Calculated properties

With rVV10, we obtain for a neutral Rh vacancy in Y3Rh2AuIn3 [P31m] (27-atom cell, from the pure elements) (remark: doubtful: it includes the strain energy of another functional's geometry) a defect formation energy of 1.7 eV.
With SG4, we obtain for a neutral Zn-on-Ti antisite (14-fold site) in Ti4ZnN2 [Cmcm] (42-atom cell, from the pure elements) (remark: doubtful: it includes the strain energy of another functional's geometry) a defect formation energy of 2.1 eV.
Calculations on Sb_{Se} (q = 0) in triclinic Sb6S2Se2Te5 [P-1, no. 2] (30-site supercell, all Δμ = 0 relative to the elemental phases) with SevenNet-l3i5 (machine-learned potential) (remark: doubtful: it includes the strain energy of another functional's geometry) yield a defect formation energy of 0.9 eV.
Calculations on In_{Ga} (q = 0) (next to 4 N) in monoclinic Ga3In3N4As2 [Cm, no. 8] (36-site supercell, all Δμ = 0 relative to the elemental phases) with r2SCAN+SOC (remark: doubtful: it includes the strain energy of another functional's geometry) yield a defect formation energy of -0.3 eV.
Calculations on V_{N} (q = 0) (site 2 of 3) in monoclinic Ga6N3P2As [Pm, no. 6] (24-site supercell, all Δμ = 0 relative to the elemental phases) with r2SCAN meta-GGA yield a defect formation energy of 2.6 eV.
With MACE-MPA-0 (machine-learned potential), we obtain for a neutral In-on-P antisite in In2GaP2As [P-3m1] (24-atom cell, from the pure elements) a defect formation energy of 0.2 eV.
Calculations on a neutral Ge vacancy (site 4 of 6) in SnGe6 [P-1] (28-atom cell, Ge-rich) with HSE06 hybrid DFT (remark: doubtful: it includes the strain energy of another functional's geometry) yield a defect formation energy of 2.0 eV.
With DFT (PBEsol), we obtain for P_{In} (q = 0) in monoclinic Ga3InP3As [Pm, no. 6] (32-site supercell, all Δμ = 0 relative to the elemental phases) a defect formation energy of 2.0 eV.
With r2SCAN meta-GGA, we obtain for O_{i} (q = 0) in monoclinic Al2Ga4Ca3 [C2/m, no. 12] (27-site supercell, all Δμ = 0 relative to the elemental phases) a defect formation energy of -4.5 eV.
Calculations on a neutral La-on-Cu antisite (4-fold site) in La2AgCu3Al4 [P-4m2] (30-atom cell, from the pure elements) with DFT (PBEsol) yield a defect formation energy of 1.1 eV.
With rVV10, we obtain for V_{O} (q = 0) (next to 1 H) in monoclinic Li3HTeO4 [P2_1/m, no. 11] (36-site supercell, all Δμ = 0 relative to the elemental phases) a defect formation energy of 4.2 eV.
Calculations on Se_{i} (q = 0) in monoclinic scandium(III) selenide (Sc2Se3) [C2/c, no. 15] (30-atom simulation cell, Se-rich chemical potentials) with DFT (PBEsol) yield a defect formation energy of 1.1 eV.
Calculations on V_{Se} (q = 0) (site 3 of 6) in trigonal Mo3NbSe6Te2 [P3m1, no. 156] (36-site supercell, all Δμ = 0 relative to the elemental phases) with r2SCAN+rVV10 yield a defect formation energy of 3.3 eV.
Calculations on V_{Sn} (q = 0) (site 2 of 2) in monoclinic Sn2Cu4AgPd [Pm, no. 6] (32-site supercell, all Δμ = 0 relative to the elemental phases) with SG4 (remark: doubtful: it includes the strain energy of another functional's geometry) yield a defect formation energy of 2.4 eV.
Calculations on a neutral Al vacancy (site 1 of 2) in Sc4AgAl3 [Pmmm] (32-atom cell, from the pure elements) with MACE-MPA-0 (machine-learned potential) yield a defect formation energy of 1.6 eV.
With HSE06 hybrid DFT, we obtain for a neutral Sn vacancy in AgCu2SnSe4 [I-42m] (32-atom cell, from the pure elements) (remark: doubtful: it includes the strain energy of another functional's geometry) a defect formation energy of 4.6 eV.
With HSE06 hybrid DFT, we obtain for V_{O} (q = 0) (site 2 of 8) in triclinic Sn5Cd4GeO16 [P-1, no. 2] (52-site supercell, all Δμ = 0 relative to the elemental phases) a defect formation energy of 3.6 eV.
Calculations on a neutral Ga interstitial in TiNbGaC [P63mc] (32-atom cell, from the pure elements) with vdW-DF2 (remark: doubtful: it includes the strain energy of another functional's geometry) yield a defect formation energy of 2.9 eV.
With rVV10, we obtain for V_{S} (q = 0) (site 3 of 5) in trigonal MoW2S5Te [P3m1, no. 156] (36-site supercell, all Δμ = 0 relative to the elemental phases) a defect formation energy of 3.5 eV.
With r2SCAN+SOC, we obtain for V_{Tl} (q = 0) (8-fold site) in rhombohedral Tl2Pd3Se2 [R-3m, no. 166] (28-site supercell, all Δμ = 0 relative to the elemental phases) (remark: doubtful: it includes the strain energy of another functional's geometry) a defect formation energy of 1.5 eV.
With DFT (PBEsol), we obtain for V_{As} (q = 0) in orthorhombic Al2In2P3As [Cmm2, no. 35] (32-site supercell, all Δμ = 0 relative to the elemental phases) a defect formation energy of 3.1 eV.
With HSE06 hybrid DFT, we obtain for a neutral Hf vacancy (next to 3 Ge and 10 Hf) in Hf3Ge [P1] (32-atom cell, Hf-rich) (remark: doubtful: it includes the strain energy of another functional's geometry) a defect formation energy of 3.3 eV.
Calculations on I_{i} (q = 0) in rhombohedral cesium calcium iodide (CsCaI3) [R-3c, no. 167] (30-site supercell, all Δμ = 0 relative to the elemental phases) with SevenNet-0 (machine-learned potential) (remark: doubtful: the cell, or its vacuum, may be too small for this result) yield a defect formation energy of -0.1 eV.
With DFT-LDA, we obtain for V_{P} (q = 0) in a sheet of silicon phosphide (SiP) (64-atom simulation cell, P-rich chemical potentials) (remark: doubtful: it includes the strain energy of another functional's geometry) a defect formation energy of 2.9 eV.